Computed values

Mg4PdAg2 in R-3m, Cd dopant on an Ag site (Cd(Ag)), 1-in-8 replacement
functional: r²SCAN+SOC
substitutional energy: 0.15 eV

In3Ga3Se8 in R-3m, S substituting for Se (next to 2 Ga and 2 In), 1 in 16
functional: optB88-vdW
remark: doubtful: it includes the strain energy of another functional's geometry
substitutional energy: -0.27 eV

CaMgCu in P31m, Pt dopant on a Cu site (Pt(Cu)) (next to 3 Ca and 6 Mg), 1-in-18 replacement
functional: DFT-r2SCAN
substitutional energy: -2.30 eV

TiAl3-type Pd3In, Zr dopant on an In site (Zr(In)), 1-in-8 replacement
functional: DFT-PBEsol
substitutional energy: -1.30 eV

Hf2InTe4 in P2/m, Ta dopant on a Hf site (Ta(Hf)) (site 1 of 2), 1-in-8 replacement
functional: PET-OMAD-S (machine-learned potential)
substitutional energy: 1.69 eV

Hf2Pd3In in P-3m1, Mg dopant on an In site (Mg(In)), 1-in-6 replacement
functional: PET-OMAD-S (machine-learned potential)
substitutional energy: -0.04 eV

SnPtS4 in P-3m1, Se substituting for S (site 1 of 4), 1 in 24
functional: rev-vdW-DF2
substitutional energy: 0.34 eV

La2Pd6B in R-3m, P dopant on a B site (P(B)), 1-in-4 replacement
functional: r²SCAN+D3(BJ)
substitutional energy: -1.34 eV

HgZnTe2 in P1, Cd dopant on a Zn site (Cd(Zn)) (site 1 of 3), 1-in-6 replacement
functional: DFT-PBEsol
substitutional energy: 0.05 eV

La2Pd3ZnSn4 in C222, Al dopant on a Sn site (Al(Sn)) (site 1 of 3), 1-in-12 replacement
functional: SG4
substitutional energy: -0.08 eV

HfSe3 in P2_1/m, Ru dopant on a Se site (Ru(Se)) (site 3 of 3), 1-in-24 replacement
functional: rVV10
remark: doubtful
substitutional energy: 3.57 eV

Nb3B4 in C2/m, Ti dopant on a Nb site (Ti(Nb)) (7-fold site), 1-in-15 replacement
functional: SevenNet-0 (machine-learned potential)
substitutional energy: -0.52 eV

Sc4S3 in Cmmm, Se dopant on a S site (Se(S)) (site 1 of 2), 1-in-12 replacement
functional: DFT (LDA)
remark: doubtful: it includes the strain energy of another functional's geometry
substitutional energy: 1.11 eV

Pb6S2Se3Te in Pm, Ag dopant on a Pb site (Ag(Pb)) (site 5 of 6), 1-in-12 replacement
functional: DFT-PBEsol
substitutional energy: 1.53 eV

In6GaPAs6 in Cm, S dopant on an As site (S(As)) (site 2 of 6), 1-in-18 replacement
functional: r²SCAN+D3(BJ)
remark: doubtful: it includes the strain energy of another functional's geometry
substitutional energy: -0.25 eV

Co2AuSe4 in I41/amd, Te substituting for Se, 1 in 16
functional: SG4
remark: doubtful: it includes the strain energy of another functional's geometry
substitutional energy: 0.26 eV

2Ha-TaSe2, Sn dopant on a Se site (Sn(Se)), 1-in-16 replacement
functional: DFT (LDA)
remark: doubtful: it includes the strain energy of another functional's geometry
substitutional energy: 1.83 eV

YbCuSb in P6_3/mmc, Ag dopant on a Cu site (Ag(Cu)), 1-in-8 replacement
functional: DFT (LDA)
remark: doubtful: it includes the strain energy of another functional's geometry
substitutional energy: 0.12 eV

In2Si2O7 in C2/m, Ti dopant on a Si site (Ti(Si)), 1-in-6 replacement
functional: DFT-r2SCAN
substitutional energy: -0.28 eV

H3Sn2PCO3Cl2 in P-1, As dopant on a P site (As(P)), 1-in-4 replacement
functional: DFT (LDA)
remark: doubtful: it includes the strain energy of another functional's geometry
substitutional energy: 3.44 eV

Pt2S3 in C2/m, Se dopant on a S site (Se(S)) (site 3 of 3), 1-in-18 replacement
functional: r²SCAN+D3(BJ)
substitutional energy: 0.18 eV

Hf3Zr4TiN8 in R-3m, C dopant on a N site (C(N)) (next to 3 Hf and 3 Zr), 1-in-16 replacement
functional: DFT-r2SCAN
remark: doubtful
substitutional energy: 1.39 eV

D019 Ti3Al, Ir dopant on a Ti site (Ir(Ti)), 1-in-18 replacement
functional: BEEF-vdW
substitutional energy: -0.88 eV

CrFeRh4Ga2 in P4/mmm, Pd substituting for Rh, 1 in 16
functional: DFT-PBEsol
substitutional energy: 0.29 eV

MoIrSi in Pnma, Ga dopant on a Si site (Ga(Si)), 1-in-8 replacement
functional: DFT-r2SCAN
substitutional energy: 1.34 eV

YAg5Al7 in C2, Ga dopant on an Al site (Ga(Al)) (next to 6 Ag, 7 Al and 1 Y), 1-in-14 replacement
functional: PET-OMAD-S (machine-learned potential)
substitutional energy: 0.00 eV

β-Sr2SiO4 in P21/c, In substituting for Si, 1 in 4
functional: MACE-MPA-0 (machine-learned potential)
substitutional energy: 7.08 eV

MgCdZn2O4 in Cmmm, N substituting for O (next to 2 Cd, 2 Mg and 2 Zn), 1 in 16
functional: r²SCAN+D4
substitutional energy: 5.12 eV

K2CuBr3 in Pnma, Se dopant on a Br site (Se(Br)) (site 1 of 3), 1-in-24 replacement
functional: r²SCAN+D4
substitutional energy: 2.30 eV

Co5Pt7 in Cm, Ir dopant on a Co site (Ir(Co)) (site 4 of 5), 1-in-15 replacement
functional: DFT-PBEsol
substitutional energy: 0.29 eV

RuIn2 in P4/mmm, Ag dopant on an In site (Ag(In)), 1-in-16 replacement
functional: DFT-PBEsol
substitutional energy: 0.72 eV

wolframite-type MgWO4 in P2/c, Ni dopant on a Mg site (Ni(Mg)), 1-in-8 replacement
functional: DFT-HSE06
substitutional energy: 2.98 eV